DFT results

| compound | symmetry | system | theory | volume [Å³ per atom] |
|---|---|---|---|---|
| Pb3Cd2S5 | I4/mmm | - | PET-OMat-S (machine-learned potential) | 24.8 |
| BaSr$_2$Ca$_3$ | #123 | -2% isotropic strain within the (100) plane | HSE06 | 52.1 |
| Al6NP4As | P3m1 | at 4 GPa | MS1 | 18.6 |
| In2Al3PAs4 | Imm2 | - | r2SCAN | 24.4 |